Computed values

According to LDA, the point defect Mg_Li in LiPt₂ (space group Fd3̄m) (1 out of 8) (remark: doubtful: it includes the strain energy of another functional's geometry) has a substitution energy of -1.01 eV.
At the PET-OMat-S (machine-learned potential) level, the point defect S_P in Au₂PbP₂ (space group Cmcm) (1 out of 12) shows a substitution energy of 0.98 eV.
At the MACE-MPA-0 (machine-learned potential) level, In substituting for Cd (site 1 of 2) in MgCdZn2O4 (space group Pm) (1 in 4) shows a substitution energy of -0.61 eV.
At the r²SCAN level, Bi substituting for Sb in Na3Sb (space group Cmcm) (under -1.2% of biaxial strain in the (11-20) plane, 1 in 8) (remark: doubtful: it includes the strain energy of another functional's geometry) shows a substitution energy of 0.30 eV.
According to GGA-PBE, the point defect P_Sb in HgSb₂O₆ (space group P3̄1m) (1 out of 6) (remark: doubtful) has a substitution energy of -1.23 eV.
According to WC, Mg substituting for Ga in Ga (space group Cmce) (1 in 32) (remark: doubtful: it includes the strain energy of another functional's geometry) has a substitution energy of 0.09 eV.
At the r²SCAN level, the point defect P_Si (site 3 of 8) in SnGeSi₄ (space group Cm) (1 out of 24) shows a substitution energy of 0.19 eV.
At the GGA-PBEsol level, the point defect Sb_Ge in ordered Ge₀.₁₂₅Si₀.₈₇₅ (space group R3) (1 out of 4) (remark: doubtful: it includes the strain energy of another functional's geometry) shows a substitution energy of 0.56 eV.